Calculated properties

PET-OMat-S (machine-learned potential) gives ordered Mg0.2Cd0.4Hg0.4Se in R3m, no. 160 a bulk modulus of 43 GPa. PET-OMAD-S (machine-learned potential) predicts that GaAl2P2N in Imm2 has a bulk modulus of 105 GPa. SevenNet-0 (machine-learned potential) gives ordered La2GaSi2.5Ge0.5 in C2, no. 5 a bulk modulus of 73 GPa. PET-OMAD-S+D3(BJ) (machine-learned potential) predicts that Y3BiS4Se2 in Pm has a bulk modulus of 45 GPa. r²SCAN+rVV10 predicts that ReHfS2Te2 in P3m1, no. 156 has a bulk modulus of 43 GPa. PET-OMat-S (machine-learned potential) predicts that Rh3Cu2In in P4/mmm has a bulk modulus of 170 GPa. DFT-PBEsol gives SnTl2ZnAs4 in I-42m, no. 121 a bulk modulus of 53 GPa. PET-OMAD-S (machine-learned potential) predicts that ordered Hg0.2Zn0.8Se0.2Te0.8 in Cm, no. 8 has a bulk modulus of 48 GPa.